DFT results

With N12, we obtain for Ti3AlO (Cmcm) a N(E) within ~0.4 eV of EF of 0.676 states/eV per atom.